Within DFT-PBE, Ba2ZrPbO6 in P4/mmm is found to have a formation energy of -2.47 eV/atom.

Within DFT-PBEsol, LiHF2 in R-3m is found to have a formation energy of -2.38 eV/atom. When it is measured, the formation enthalpy is -225.22 kcal/mol (298 K).

Sn2FeNbO6 in P4/mmm was studied in DFT-PBEsol, where its formation energy equals -1.71 eV/atom.

ScPb2BiO6 in Amm2 was studied in SevenNet-0+D3(BJ) (machine-learned potential), where its formation energy equals -1.69 eV/atom.